{"formula": "the reaction N2H4* → NH2NH* + H* on Rh(111) precovered with 2.5 Me-amd per nm²", "case": "1.57 nm² cell, Me-amd: N,N'-dimethylacetamidinate", "xc": "rev-vdW-DF2", "remark": "this method missed its lab check on clean surfaces' barriers; the clean surface's cell may differ in width", "difference in gas-referenced transition-state energy between the covered and clean surfaces (covered − clean) [eV]": 0.22}
{"formula": "reaction Mo((CH3)3CN)2Cl2* + B* → Mo((CH3)3CN)2Cl* + BCl* on Mo(110) precovered with 24.0 B per nm²", "case": "lateral cell area: 1.75 nm²", "xc": "rev-vdW-DF2", "remark": "this method missed its lab check on clean surfaces' barriers; the barrier may be far too high, as the path may not begin at the reactant's lowest pose; the search may have missed a lower arrangement of the layer; the clean surface was searched harder than the layer; the clean surface's cell may differ in width", "difference in gas-referenced transition-state energy between the covered and clean surfaces (covered − clean) [eV]": 2.99}
{"formula": "the reaction SiH3Cl* → SiH2Cl* + H* on Si-terminated TaSi2(10-12) precovered with 7.9 CH3O per nm²", "case": "1.53 nm² cell", "xc": "optB88-vdW//rev-vdW-DF2", "remark": "the same calculation in rev-vdW-DF2 missed its lab check on clean surfaces' barriers; the layer has a lower arrangement that the search missed; the saddle has no imaginary mode on a rigid slab; the surface itself rearranges; the search may have missed a lower arrangement of the layer; may include a further rebuilding of the surface; the saddle is mainly another motion than the bond's breaking", "difference in gas-referenced transition-state energy between the covered and clean surfaces (covered − clean) [eV]": 0.66}
{"formula": "reaction H2* → 2 H* on Ni-terminated δ-Ni2Si(100) (axes b < a < c) precovered with 13.4 Si per nm²", "case": "lateral cell area: 1.05 nm²", "xc": "rev-vdW-DF2", "remark": "this method missed its lab check on clean surfaces' barriers; it binds differently on the clean surface", "difference in gas-referenced transition-state energy between the covered and clean surfaces (covered − clean) [eV]": 0.81}
{"formula": "the reaction Ru(cymene)(tmm)* → Ru(cyclo[C(CH(CH3)2)CHCHC(CH2)CHCH])(tmm)* + H* on Ru(0001) precovered with 7.5 O per nm²", "case": "1.59 nm² cell, cymene: p-cymene, tmm: trimethylenemethane", "xc": "RPBE//rev-vdW-DF2", "remark": "the barrier may be too high, as the path starts above the reactants' lowest state", "difference in gas-referenced transition-state energy between the covered and clean surfaces (covered − clean) [eV]": 0.69}
{"formula": "reaction Si₃H₈* → SiH₃SiH₂SiH₂* + H* on Si-terminated tetragonal MoSi₂(112) precovered with 4.0 N(CH₃)₂ per nm²", "case": "lateral cell area: 1.24 nm²", "xc": "rev-vdW-DF2", "remark": "this method missed its lab check on clean surfaces' barriers; it binds differently on the clean surface", "difference in gas-referenced transition-state energy between the covered and clean surfaces (covered − clean) [eV]": 0.64}
{"formula": "the reaction Ir(EtCp)(CO)2* → Ir(EtCp)(CO)* + CO* on Ir(111) precovered with 5.6 NH per nm²", "case": "1.61 nm² cell", "xc": "optB88-vdW//rev-vdW-DF2", "remark": "the same calculation in rev-vdW-DF2 missed its lab check on clean surfaces' barriers; the layer has a lower arrangement that the search missed; the barrier may be too high, as the path starts above the reactants' lowest state; the layer rearranges into a higher form than its reference, and a lower one may exist; the search may have missed a lower arrangement of the layer; it binds differently on the clean surface", "difference in gas-referenced transition-state energy between the covered and clean surfaces (covered − clean) [eV]": 1.84}
{"formula": "the reaction Si3H8* → SiH3SiHSiH3* + H* on Si-terminated tetragonal WSi2(112) precovered with 12.9 O per nm²", "case": "1.24 nm² cell", "xc": "r²SCAN+rVV10//rev-vdW-DF2", "remark": "the same calculation in rev-vdW-DF2 missed its lab check on clean surfaces' barriers; the surface itself rearranges; may include a further rebuilding of the surface; it binds differently on the clean surface", "difference in gas-referenced transition-state energy between the covered and clean surfaces (covered − clean) [eV]": 0.54}
{"formula": "reaction Si3H8* → SiH3SiHSiH3* + H* on Si-terminated IrSi(011) (axes b < a < c) precovered with 4.4 PF3 per nm²", "case": "lateral cell area: 1.57 nm²", "xc": "r²SCAN+rVV10//rev-vdW-DF2", "remark": "the same calculation in rev-vdW-DF2 missed its lab check on clean surfaces' barriers; it binds differently on the clean surface; the clean surface's value is doubtful", "difference in gas-referenced transition-state energy between the covered and clean surfaces (covered − clean) [eV]": 1.21}
{"formula": "the reaction Cu(P(CH3)3)(Cp)* → Cu(cyclo[CCHCHCHCH])(P(CH3)3)* + H* on Al-terminated θ-CuAl2(001) precovered with 6.0 C2H5 per nm²", "case": "1.83 nm² cell", "xc": "r²SCAN+rVV10//rev-vdW-DF2", "remark": "the same calculation in rev-vdW-DF2 missed its lab check on clean surfaces' barriers; the barrier may be too high, as the path starts above the reactants' lowest state; the surface itself rearranges; the layer rearranges into a higher form than its reference, and a lower one may exist; the search may have missed a lower arrangement of the layer; it binds differently on the clean surface", "difference in gas-referenced transition-state energy between the covered and clean surfaces (covered − clean) [eV]": 2.89}
{"formula": "the reaction SiH3Cl* → SiH2Cl* + H* on Si-terminated CoSi2(111) precovered with 2.7 Me-amd per nm²", "case": "1.49 nm² cell, Me-amd: N,N'-dimethylacetamidinate", "xc": "rev-vdW-DF2", "remark": "this method missed its lab check on clean surfaces' barriers; the layer has a lower arrangement that the search missed; the clean surface's cell may differ in width; DFT didn't follow the whole path; the clean surface's value is doubtful; it binds differently on the clean surface", "difference in gas-referenced transition-state energy between the covered and clean surfaces (covered − clean) [eV]": -0.30}
{"formula": "reaction Ru(acac)2(CO)2* → Ru(acac)2(CO)* + CO* on Al-terminated RuAl(100) precovered with 4.3 C2H5 per nm²", "case": "1.61 nm² cell, acac: acetylacetonate", "xc": "r²SCAN+rVV10//rev-vdW-DF2", "remark": "the same calculation in rev-vdW-DF2 missed its lab check on clean surfaces' barriers; it binds differently on the clean surface", "difference in gas-referenced transition-state energy between the covered and clean surfaces (covered − clean) [eV]": 2.59}
{"formula": "TiBr₄* + H* ⟶ TiBr₃* + HBr* over the Si-terminated C54-phase TiSi₂(111) slab precovered with 17.6 H atoms per nm²", "case": "lateral cell area: 1.36 nm²", "xc": "optB88-vdW//rev-vdW-DF2", "remark": "the same calculation in rev-vdW-DF2 missed its lab check on clean surfaces' barriers; the layer has a lower arrangement that the search missed; the barrier may be too high, as the path starts above the reactants' lowest state; the surface itself rearranges; the layer rearranges into a higher form than its reference, and a lower one may exist; the search may have missed a lower arrangement of the layer; may include a further rebuilding of the surface; the path's real top is probably higher; only an estimate, as no saddle converged; it binds differently on the clean surface", "difference in gas-referenced transition-state energy between the covered and clean surfaces (covered − clean) [eV]": 1.52}